Al(CH3)2F(ads) → Al(CH3)F(ads) + CH3(ads) on Mo(321) / r2SCAN+rVV10//rev-vdW-DF2 (remark: the same calculation in rev-vdW-DF2 missed its lab check) / Ea from the adsorbed reactant 0.13 eV / apparent activation energy relative to the gas-phase reactant -2.71 eV
SiH3Cl* → SiH2Cl* + H* on the Ni/Si-terminated NiSi(010) surface (lattice parameters b < a < c) / rev-vdW-DF2 (remark: this method missed its lab check) / Ea from the adsorbed reactant 0.11 eV / apparent activation energy relative to the gas-phase reactant -0.84 eV
reaction Al(acac)(CH3)* → Al(CH3)* + acac* on Rh(111), acac: acetylacetonate / rev-vdW-DF2 (remark: this method missed its lab check) / Ea from the adsorbed reactant 1.27 eV
the reaction Al(CH3CH(CH2)CH3)Cl* → AlCl* + CH3CH(CH2)CH3* on Al-terminated θ-CuAl2(001) / rev-vdW-DF2 (remark: this method missed its lab check) / Ea from the adsorbed reactant 0.63 eV
the reaction Ru(acac)3* → Ru(CH3C(O)CC(CH3)O)(acac)2* + H* on Al-terminated RuAl(100) precovered with 1.2 acac per nm², 1.61 nm² cell, acac: acetylacetonate / optB88-vdW//rev-vdW-DF2 (remark: the same calculation in rev-vdW-DF2 missed its lab check on clean surfaces' barriers; the barrier may be too high, as the path starts above the reactants' lowest state) / Ea from the adsorbed reactant 2.34 eV / change in apparent activation energy relative to the clean surface, both measured from the gas phase -0.15 eV
Ti(CH3)2(a) → Ti(CH2)(CH3)(a) + H(a) on the Si-terminated (111) face of TiSi2, Strukturbericht C54 / RPBE//rev-vdW-DF2 / Ea from the adsorbed reactant 1.29 eV
CCCCC* → CCC* + C2* on Al/Sc-terminated Al3Sc(111) / optB88-vdW//rev-vdW-DF2 (remark: the same calculation in rev-vdW-DF2 missed its lab check; the surface itself rearranges) / Ea from the adsorbed reactant 1.14 eV
reaction cyclo[C(CH3)CH2CH2CHCH]* → MeCpH* + H* on Ir(111), MeCpH: 1-methylcyclopentadiene / optB88-vdW//rev-vdW-DF2 (remark: the same calculation in rev-vdW-DF2 missed its lab check) / Ea from the adsorbed reactant 0.39 eV
surface decomposition of SiH2F2* to SiHF2* + H* on the Si termination of tetragonal-phase MoSi2(112) / r2SCAN+rVV10//rev-vdW-DF2 (remark: the same calculation in rev-vdW-DF2 missed its lab check; the barrier may be too low, as DFT didn't follow the whole path) / Ea from the adsorbed reactant 0.32 eV / apparent activation energy relative to the gas-phase reactant 0.05 eV
CH3C(C)C(CH)CH3* ⟶ CH3C(C)C(C)CH3* + H* dissociation on the mixed Ru/Si-terminated (110) facet of RuSi (CsCl type) / RPBE//rev-vdW-DF2 / Ea from the adsorbed reactant 0.41 eV
CCCCC* → CCCC* + C* on Ru(0001) / RPBE//rev-vdW-DF2 / Ea from the adsorbed reactant 1.07 eV
reaction cyclo[CH2CHCHCHCHCH]* → C6H6* + H* on Al-terminated Al3Ti(110) / optB88-vdW//rev-vdW-DF2 (remark: the same calculation in rev-vdW-DF2 missed its lab check) / Ea from the adsorbed reactant 0.80 eV
the reaction SiI2N(C(CH3)(NCH3))(CH3)* → Me-amd* + SiI2* on Si-terminated MnP-type RhSi(011) (axes b < a < c), Me-amd: N,N'-dimethylacetamidinate / rev-vdW-DF2 (remark: this method missed its lab check) / Ea from the adsorbed reactant 0.58 eV
the reaction Al(CH3CH(CH2)CH3)2(CH3)* → Al(CH3CH(CH2)CH3)(CH3)* + CH3CH(CH2)CH3* on Al-terminated Al3Ta(110) / RPBE//rev-vdW-DF2 (remark: a bond is so stretched that an adsorbate may be little more than its pieces; the saddle has no imaginary mode on a rigid slab; the path may not begin at the reactant's pose) / Ea from the adsorbed reactant 0.21 eV
decomposition of adsorbed CNH2 to adsorbed NH2 and adsorbed atomic carbon on Al/Ni-terminated NiAl(110) / r2SCAN+rVV10//rev-vdW-DF2 (remark: the same calculation in rev-vdW-DF2 missed its lab check) / Ea from the adsorbed reactant 0.75 eV
conversion of adsorbed Mo(NH2)Br2 to adsorbed Mo(HBr)(NH)Br on Mo/N-terminated β-Mo2N(001) / optB88-vdW//rev-vdW-DF2 (remark: the same calculation in rev-vdW-DF2 missed its lab check; only an estimate, as no saddle converged) / Ea from the adsorbed reactant 2.15 eV
the reaction MoI3* → MoI2* + I* on Si-terminated Mo3Si(110) / RPBE//rev-vdW-DF2 / Ea from the adsorbed reactant 0.20 eV
H-transfer step from adsorbed CNH2 to the Ni(111) surface, CNH2* → CNH* + H* / optB88-vdW//rev-vdW-DF2 (remark: the same calculation in rev-vdW-DF2 missed its lab check) / Ea from the adsorbed reactant 1.40 eV
Al(C2H5)F2* dissociation to Al(C2H5)F* + F* on the RhAl(110) surface exposing both Al and Rh / rev-vdW-DF2 (remark: this method missed its lab check) / Ea from the adsorbed reactant 0.64 eV / apparent activation energy relative to the gas-phase reactant -1.29 eV
decomposition of surface-bound CCCC to surface CCC and a C adatom on Si-terminated tetragonal WSi2(112) / optB88-vdW//rev-vdW-DF2 (remark: the same calculation in rev-vdW-DF2 missed its lab check; the surface itself rearranges; the barrier may be too low, as DFT didn't follow the whole path; the barrier may be far too high, as the path may not begin at the reactant's lowest pose) / Ea from the adsorbed reactant 1.51 eV
scission of SiF2CH3* into SiFCH3* and F* on the (011) face of PtSi terminated by Si (axes b < a < c) / RPBE//rev-vdW-DF2 / Ea from the adsorbed reactant 0.90 eV
reaction Al(CH3CH(CH3)O)(C2H5)2* → Al(CH3CH(CH3)O)(C2H5)* + C2H5* on Al-terminated γ-TiAl(110) / rev-vdW-DF2 (remark: this method missed its lab check) / Ea from the adsorbed reactant 0.04 eV / apparent activation energy relative to the gas-phase reactant -1.99 eV
SiCl3F_ads → SiCl2F_ads + Cl_ads on silicon-terminated NbSi2(10-12) / rev-vdW-DF2 (remark: this method missed its lab check) / Ea from the adsorbed reactant 0.52 eV / apparent activation energy relative to the gas-phase reactant 0.13 eV
elementary step SiClF3* → SiClF2* + F* on the Ni-terminated (100) surface of δ-Ni2Si (axes b < a < c) / RPBE//rev-vdW-DF2 (remark: DFT didn't follow the whole path; the reactant is unbound in this method, so this means little) / Ea from the adsorbed reactant 1.05 eV